Calculated properties

wurtzite AlN with Lu on 33.3% of the cation sites, (0001) film at -1% biaxial strain, one quasi-random Al32Lu16N48 cell, uniform polarization reversal through the layered hexagonal structure; DFT (LDA) (remark: not checked against measurements); polarization switching barrier: 353.4 meV per formula unit; reaction energy of polarization switching, E_final − E_initial, without dopant rearrangement: 2.1 meV per formula unit; spontaneous polarization P_s (half the switched charge along c): 115.8 μC/cm²
Si-alloyed polar Pca2₁ ZrO₂ with Si on 6.25% of cation sites, ε = -3% (biaxial), (001) film, Zr₃₀Si₂O₆₄ SQS supercell, uniform P reversal, oxygen moving across the cation planes via a Pbcm structure; HSE06 on r2SCAN+rVV10 geometries (remark: not checked against measurements); polarization switching barrier: 150.7 meV per formula unit
Ce-alloyed polar Pca2₁ Hf₀.₅Zr₀.₅O₂ with Ce on 6.25% of cation sites, σ = 0, Hf₁₅Zr₁₅Ce₂O₆₄ SQS (one configuration), homogeneous P reversal through Pbcm, O anions traversing the metal planes; HSE06 on r2SCAN+rVV10 geometries (remark: not checked against measurements); polarization switching barrier: 177.7 meV per formula unit
polar orthorhombic (Pca21) Hf0.5Zr0.5O2 with Sb on 12.5% of the cation sites and compensating vacancies on 3.12% of the O sites, stress-free, one quasi-random Hf14Zr14Sb4O62 cell, lowest unconstrained path found for polarization reversal in 32 formula units; DFT-r2SCAN (remark: not checked against measurements); polarization switching barrier: 34.1 meV per formula unit
polar orthorhombic (Pca21) ZrO2 with Sc on 6.25% of the cation sites and compensating vacancies on 1.56% of the O sites, (111) film at 0% biaxial strain, one quasi-random Zr30Sc2O63 cell, uniform polarization reversal with the polar and spacer layers swapping roles; DFT-PBEsol (remark: not checked against measurements); polarization switching barrier: 35.5 meV per formula unit; reaction energy of polarization switching, E_final − E_initial, without dopant rearrangement: 13.4 meV per formula unit; spontaneous polarization P_s (half the switched charge along c): 50.1 μC/cm²
12.5% Ge-substituted polar orthorhombic ZrO₂ (space group Pca21), clustered dopant configuration, Pbcm-mediated uniform switching, O displaced through the metal planes, Zr₂₈Ge₄O₆₄ supercell, no external stress; DFT-r2SCAN (remark: not checked against measurements); polarization switching barrier: 186.9 meV per formula unit; reaction energy of polarization switching, E_final − E_initial, without dopant rearrangement: 0.0 meV per formula unit; spontaneous polarization P_s (half the switched charge along c): 85.4 μC/cm²
polar orthorhombic (Pca21) ZrO2 with Gd on 6.25% of the cation sites and compensating vacancies on 1.56% of the O sites, (111) film at +2% biaxial strain, one quasi-random Zr30Gd2O63 cell, uniform polarization reversal through the tetragonal structure; DFT-PBEsol (remark: not checked against measurements; the tetragonal structure is distorted); polarization switching barrier: 16.9 meV per formula unit; reaction energy of polarization switching, E_final − E_initial, without dopant rearrangement: 7.7 meV per formula unit; spontaneous polarization P_s (half the switched charge along c): 42.8 μC/cm²
Y-doped polar orthorhombic HfO₂ (Pca2₁) with Y on 6.25% of cation sites, compensating vacancies on 1.56% of O sites, and the dopants filling adjacent cation planes normal to b in turn, stress-free conditions, Hf₃₀Y₂O₆₃ computational cell, 32 formula units reversing polarization by the lowest-barrier unconstrained path located; DFT-PBEsol (remark: not checked against measurements); polarization switching barrier: 48.0 meV per formula unit
Zr-alloyed polar Pca2₁ HfO₂ with Zr on 50% of cation sites, zero stress, single Hf₁₆Zr₁₆O₆₄ SQS, homogeneous polarization switching via the tetragonal phase; HSE06 on r2SCAN+rVV10 geometries (remark: not checked against measurements); polarization switching barrier: 59.4 meV per formula unit
polar orthorhombic (Pca21) HfO₂ with Mg on 3.12% of the cation sites and compensating vacancies on 1.56% of the O sites, (001) thin film, in-plane biaxial strain +3%, one Hf₃₁MgO₆₃ quasirandom supercell, homogeneous ferroelectric switching along the polar/spacer layer-exchange path; r2SCAN+rVV10 (remark: not checked against measurements; the path passes a structure below both polar states); polarization switching barrier: 8.5 meV per formula unit
wurtzite AlN doped with 8.33% Sc on the cation sites, (0001) epitaxial film, +2% biaxial strain, alloy modeled by one Al₄₄Sc₄N₄₈ SQS, polarization reversal of 48 formula units along the lowest path found without constraints; r2SCAN+rVV10 (remark: not checked against measurements); polarization switching barrier: 75.4 meV per formula unit
wurtzite AlN co-doped with Zn (8.33% of cation sites) and Si (8.33% of cation sites), zero stress, one Al₄₀Zn₄Si₄N₄₈ SQS supercell, best unconstrained minimum-energy path found for switching 48 f.u.; DFT (LDA) (remark: not checked against measurements); polarization switching barrier: 90.5 meV per formula unit
wurtzite Al₀.₇₅Sc₀.₂₅N doped with 16.7% Ga on the cation sites, (0001) epitaxial film, -2% biaxial strain, alloy modeled by one Al₂₈Sc₁₂Ga₈N₄₈ SQS, polarization reversal of 48 formula units along the lowest path found without constraints; DFT (LDA) (remark: not checked against measurements); polarization switching barrier: 89.4 meV per formula unit
Hf₀.₅Zr₀.₅O₂:(Ga,F) in the polar Pca2₁ phase, 6.25% cation-site Ga and 3.12% anion-site F, σ = 0, Hf₁₅Zr₁₅Ga₂O₆₂F₂ SQS (one configuration), homogeneous P reversal through Pbcm, O anions traversing the metal planes; DFT-r2SCAN (remark: not checked against measurements); polarization switching barrier: 147.7 meV per formula unit; reaction energy of polarization switching, E_final − E_initial, without dopant rearrangement: -0.6 meV per formula unit; spontaneous polarization P_s (half the switched charge along c): 72.3 μC/cm²
wurtzite ZnO doped with 66.7% Mg on the cation sites, uniform switching path through layered-hexagonal, (0001) film, ε_biax = -1%, one quasirandom Mg₃₂Zn₁₆O₄₈ cell; DFT (LDA) (remark: not checked against measurements); polarization switching barrier: 199.8 meV per formula unit; reaction energy of polarization switching, E_final − E_initial, without dopant rearrangement: -0.3 meV per formula unit
wurtzite Al₀.₇₅Sc₀.₂₅N doped with 2.08% In on the cation sites, σ = 0, Al₃₅Sc₁₂InN₄₈ SQS (one configuration), homogeneous P reversal, wurtzite → h-BN-like → inverted wurtzite; DFT-PBEsol (remark: not checked against measurements); polarization switching barrier: 96.0 meV per formula unit; reaction energy of polarization switching, E_final − E_initial, without dopant rearrangement: 6.2 meV per formula unit; spontaneous polarization P_s (half the switched charge along c): 116.5 μC/cm²
polar orthorhombic (Pca21) HfO2 with Si on 6.25% of the cation sites, (001) film at -2% biaxial strain, one quasi-random Hf30Si2O64 cell, uniform polarization reversal with oxygen crossing the cation planes, through Pbcm; DFT-r2SCAN (remark: not checked against measurements); polarization switching barrier: 171.1 meV per formula unit; reaction energy of polarization switching, E_final − E_initial, without dopant rearrangement: 0.3 meV per formula unit; spontaneous polarization P_s (half the switched charge along c): 78.6 μC/cm²
polar orthorhombic (Pca21) ZrO2, (001) film at -1% biaxial strain, lowest unconstrained path found for polarization reversal in 32 formula units; r2SCAN+rVV10 (remark: not checked against measurements); polarization switching barrier: 30.9 meV per formula unit
HfO₂:Zr in the polar orthorhombic phase at 50% cation substitution, the dopants filling adjacent (010) cation planes in turn, stress-free conditions, Hf₁₆Zr₁₆O₆₄ computational cell, 32 formula units reversing polarization by the lowest-barrier unconstrained path located; DFT-r2SCAN (remark: not checked against measurements); polarization switching barrier: 63.5 meV per formula unit
wurtzite GaN doped with 50% Sc on the cation sites, (0001) epitaxial film, -3% biaxial strain, alloy modeled by one Ga₂₄Sc₂₄N₄₈ SQS, polarization reversal of 48 formula units along the lowest path found without constraints; r2SCAN+rVV10 (remark: not checked against measurements); polarization switching barrier: 82.0 meV per formula unit
wurtzite AlN doped with 16.7% In on the cation sites, uniform switching path through layered-hexagonal, (0001) film, ε_biax = -2%, one quasirandom Al₄₀In₈N₄₈ cell; DFT (LDA) (remark: not checked against measurements); polarization switching barrier: 652.5 meV per formula unit; reaction energy of polarization switching, E_final − E_initial, without dopant rearrangement: 0.3 meV per formula unit; spontaneous polarization P_s (half the switched charge along c): 142.0 μC/cm²
polar orthorhombic (Pca21) Hf₀.₅Zr₀.₅O₂ with Mn on 6.25% of the cation sites and compensating vacancies on 3.12% of the O sites, zero stress, single Hf₁₅Zr₁₅Mn₂O₆₂ SQS, homogeneous polarization switching via the tetragonal phase; DFT (LDA) (remark: not checked against measurements); polarization switching barrier: 37.8 meV per formula unit; reaction energy of polarization switching, E_final − E_initial, without dopant rearrangement: 21.2 meV per formula unit; spontaneous polarization P_s (half the switched charge along c): 48.3 μC/cm²
polar orthorhombic (Pca21) HfO₂ with Ca on 3.12% of the cation sites and compensating vacancies on 1.56% of the O sites, ε = +3% (biaxial), (001) film, Hf₃₁CaO₆₃ SQS supercell, uniform P reversal, oxygen moving across the cation planes via a Pbcm structure; r2SCAN+rVV10 (remark: not checked against measurements); polarization switching barrier: 170.7 meV per formula unit; reaction energy of polarization switching, E_final − E_initial, without dopant rearrangement: 0.0 meV per formula unit; spontaneous polarization P_s (half the switched charge along c): 72.1 μC/cm²
polar orthorhombic (Pca21) Hf0.5Zr0.5O2 with Cd on 3.12% of the cation sites and compensating vacancies on 1.56% of the O sites, stress-free, one quasi-random Zr16Hf15CdO63 cell, uniform polarization reversal with oxygen crossing the cation planes, through Pbcm; DFT-r2SCAN (remark: not checked against measurements); polarization switching barrier: 160.2 meV per formula unit; reaction energy of polarization switching, E_final − E_initial, without dopant rearrangement: 0.8 meV per formula unit; spontaneous polarization P_s (half the switched charge along c): 66.6 μC/cm²
wurtzite Al₀.₆₇Sc₀.₃₃N doped with 16.7% La on the cation sites, uniform switching path through layered-hexagonal, (0001) film, ε_biax = +1%, one quasirandom Al₂₄Sc₁₆La₈N₄₈ cell; r2SCAN+rVV10 (remark: not checked against measurements); polarization switching barrier: 215.7 meV per formula unit; reaction energy of polarization switching, E_final − E_initial, without dopant rearrangement: 5.3 meV per formula unit; spontaneous polarization P_s (half the switched charge along c): 89.5 μC/cm²
polar orthorhombic (Pca21) HfO2 with Al on 6.25% of the cation sites and compensating vacancies on 1.56% of the O sites, (001) film at -1% biaxial strain, one quasi-random Hf30Al2O63 cell, uniform polarization reversal with oxygen crossing the cation planes, through Pbcm; DFT-PBEsol (remark: not checked against measurements); polarization switching barrier: 148.1 meV per formula unit; reaction energy of polarization switching, E_final − E_initial, without dopant rearrangement: 12.7 meV per formula unit; spontaneous polarization P_s (half the switched charge along c): 70.4 μC/cm²
polar orthorhombic (Pca21) HfO₂ with Sr on 3.12% of the cation sites and compensating vacancies on 1.56% of the O sites, ε = +2% (biaxial), (111) film, Hf₃₁SrO₆₃ SQS supercell, uniform P reversal, oxygen moving across the cation planes via a Pbcm structure; DFT (LDA) (remark: not checked against measurements); polarization switching barrier: 166.2 meV per formula unit; reaction energy of polarization switching, E_final − E_initial, without dopant rearrangement: -0.3 meV per formula unit; spontaneous polarization P_s (half the switched charge along c): 68.5 μC/cm²
polar orthorhombic (Pca21) ZrO2 with Lu on 6.25% of the cation sites and Ta on 6.25% of the cation sites, stress-free, one quasi-random Zr28Lu2Ta2O64 cell, uniform polarization reversal through the tetragonal structure; HSE06 on r2SCAN+rVV10 geometries (remark: not checked against measurements; probably an upper bound); polarization switching barrier: 40.0 meV per formula unit
polar o-ZrO₂ co-doped on the cation sublattice with La (6.25%) and Ta (6.25%), zero stress, one Zr₂₈La₂Ta₂O₆₄ SQS supercell, best unconstrained minimum-energy path found for switching 32 f.u.; r2SCAN+rVV10 (remark: not checked against measurements; its saddle is one of uniform reversal); polarization switching barrier: 23.3 meV per formula unit
polar o-ZrO₂ co-doped on the cation sublattice with Ca (3.12%) and Mo (3.12%), zero stress, single Zr₃₀CaMoO₆₄ SQS, homogeneous polarization switching via the tetragonal phase; DFT-r2SCAN (remark: not checked against measurements); polarization switching barrier: 25.3 meV per formula unit; reaction energy of polarization switching, E_final − E_initial, without dopant rearrangement: -4.5 meV per formula unit; spontaneous polarization P_s (half the switched charge along c): 49.5 μC/cm²
polar orthorhombic (Pca21) Hf₀.₅Zr₀.₅O₂ with Bi on 12.5% of the cation sites and compensating vacancies on 3.12% of the O sites, σ = 0, Hf₁₄Zr₁₄Bi₄O₆₂ SQS (one configuration), homogeneous P reversal through Pbcm, O anions traversing the metal planes; DFT (LDA) (remark: not checked against measurements); polarization switching barrier: 151.3 meV per formula unit; reaction energy of polarization switching, E_final − E_initial, without dopant rearrangement: 25.6 meV per formula unit; spontaneous polarization P_s (half the switched charge along c): 70.1 μC/cm²
wurtzite-type AlN, (0001) film with ε_xx = ε_yy = -3% in the film plane, all dipoles reversed together via the layered hexagonal structure; DFT (LDA) (remark: not checked against measurements); polarization switching barrier: 685.1 meV per formula unit